DFT results

Task: estimate the r2SCAN meta-GGA result for the CoSb/AlN (000-1) interface.
Answer: interface energy 2.07 J/m²

Task: estimate the r²SCAN with HSE06 band edges result for a Sr-on-Nd antisite defect in Sr2NdTaO6 in P21/c, No. 14 (Δμ at the growth limit of lowest defect ΔHf).
Answer: formation energy with Fermi level in mid gap -0.49 eV

Q: What does r²SCAN with HSE06 band edges give for interstitial O in MgHf2O5 in Cmcm, No. 63 (Δμ at the growth limit of lowest defect ΔHf)?
A: The formation energy with Fermi level at valence band top (charge +2) is 0.36 eV and the formation energy with Fermi level at valence band top (charge +1) is 0.81 eV.

Task: estimate the r2SCAN meta-GGA result for 193Ir Mössbauer spectroscopy of irarsite (IrAsS) in P213, No. 198.
Answer: quadrupole splitting (Ir) -0.88 mm/s, field gradient Vzz (Ir) -5.72 ×10²¹ V/m² and field gradient's asymmetry (Ir) 0.00

Task: estimate the r2SCAN meta-GGA result for Ca4IrIn in P-1, No. 2.
Answer: field gradient Vzz (Ir) -27.0 ×10²¹ V/m², field gradient's asymmetry (Ir) 0.09, quadrupole coupling size (Ir) 532 MHz and highest NQR line (Ir) 267 MHz

Task: estimate the r2SCAN meta-GGA result for TlCuPO4 in C2/c, No. 15.
Answer: rms displacement at 298 K (Tl, a) 0.132 Å, rms displacement at 298 K (Tl, b) 0.158 Å, rms displacement at 298 K (Tl, c) 0.145 Å, rms displacement at 298 K (Cu, a) 0.102 Å, rms displacement at 298 K (Cu, b) 0.091 Å and rms displacement at 298 K (Cu, c) 0.106 Å

Q: What does r2SCAN meta-GGA give for Ca2VPt3Si4 in P-4m2, No. 115 (remark: With all its spins parallel, the crystal lies 25 meV per spin above this order in r2SCAN, which is far less than in the model. So its spins don't follow the model, and none of these values can be relied on)?
A: The Neel temperature is 170 K, the mean field temperature is 339 K, the Curie Weiss temperature is -162 K and the magnon bandwidth is 129 meV.

Task: estimate the r2SCAN meta-GGA result for RbAu(SO4)2 in P-1 (at 300 K).
Answer: lattice thermal conductivity (a) 2.5 W/(m K)

Task: estimate the HSE06+SOC result for positive charge carriers (holes) in nevskite (BiSe).
Answer: Seebeck coefficient at 600 K (doping 1e+20 per cm³) 4 μV/K

Task: estimate the r²SCAN+U result for YFeIrO6 in P-31c, No. 163.
Answer: quadrupole coupling size (Ir) 37.7 MHz and highest NQR line (Ir) 18.9 MHz

Task: estimate the r²SCAN with HSE06 band edges result for a Mn-on-Ga substitution in hexagonal GaN.
Answer: transition level above valence band (+2/+1) 0.95 eV and transition level below conduction band (+2/+1) 2.25 eV

Q: What does r²SCAN+SOC give for positive charge carriers (holes) in Ba2ZnGe2O7 in P-421m, No. 113?
A: The Seebeck coefficient at 300 K (doping 1e+21 per cm³) is 104 μV/K.

Q: What does r²SCAN+U give for CaLa7Mn8O24 in P4/mmm, No. 123?
A: The volume is 11.8 Å³/atom.

Q: What does r²SCAN+SOC give for W2FeB2 in P4/mbm?
A: The orbital moments (spins along a, Fe) is 0.118 μB.

Task: estimate the r2SCAN meta-GGA result for 193Ir Mössbauer spectroscopy of IrPdAs in P4/nmm, No. 129.
Answer: quadrupole splitting (Ir) 1.08 mm/s, field gradient Vzz (Ir) 6.99 ×10²¹ V/m² and field gradient's asymmetry (Ir) 0.00

Q: What does r²SCAN with HSE06 band edges give for interstitial Sr in Sr5Ga6O14 in P21/c, No. 14 (Δμ at the growth limit of lowest defect ΔHf) (remark: further charges may be stable)?
A: The formation energy with Fermi level in mid gap is 0.98 eV.

Q: What does r2SCAN meta-GGA give for HgPd4F12 in I4/mmm, No. 139?
A: The field gradient Vzz (Hg) is -2.65 ×10²¹ V/m², the field gradient's asymmetry (Hg) is 0.00, the quadrupole coupling size (Hg) is 24.8 MHz and the highest NQR line (Hg) is 12.4 MHz.

Q: What does r2SCAN meta-GGA give for Nb4FeCo in I422, No. 97 (remark: The state that began with all its spins parallel has moments of quite other sizes, and lies 21 meV per spin above this order in r2SCAN, which is far less than in the model. So its spins don't follow the model, and none of these values can be relied on)?
A: The Curie Weiss temperature is 14 K.

Q: What does r2SCAN meta-GGA give for MnRh3S4 in P-43m (remark: With all its spins parallel, the crystal lies 6.3 meV per spin above this order in r2SCAN, which is far less than in the model. So its spins don't follow the model, and none of these values can be relied on)?
A: The Curie Weiss temperature is -89 K.

Q: What does r²SCAN with HSE06 band edges give for a W-on-vanadium substitution in IrV3O9 in C2/c, No. 15 (8f site at (0.12, 0.1, 0.18), most favorable growth conditions for the defect) (remark: further charges may be stable)?
A: The formation energy with Fermi level at valence band top (charge +1) is 0.47 eV.

Task: estimate the r2SCAN meta-GGA result for Mg4PtSn3 in P4/mmm, No. 123.
Answer: field gradient Vzz (Pt) 7.40 ×10²¹ V/m² and field gradient's asymmetry (Pt) 0.00

Task: estimate the r²SCAN+SOC result for Sc3ZrCo8 in R3m, No. 160.
Answer: magnetic anisotropy constant -0.0093 MJ/m³ and magnetic anisotropy energy -0.0012 meV per magnetic atom

Task: estimate the r²SCAN+SOC result for WNiP2 in P63/mmc, No. 194 (remark: The undoped crystal's own electrons and holes change the coefficient by 10 μV/K or more up to 10²¹ per cm³ at 300 K, up to 10²¹ at 600 K and up to 10²¹ at 900 K, and the second set's often at heavier doping and lower temperature too. Those values, of which some even have their sign reversed, hang on the overlap, and on giving electrons and holes the same relaxation time. r2SCAN can close a real gap. HSE06 gives these bands no gap).
Answer: undoped Seebeck coefficient (900 K) -7 μV/K

Q: What does r2SCAN meta-GGA give for a neutral Cr vacancy in spinel MnCr2S4 in Fd-3m (Cr-rich) (remark: ends as Mn on Cr's site beside a vacancy of Mn)?
A: The defect formation energy is 3.81 eV.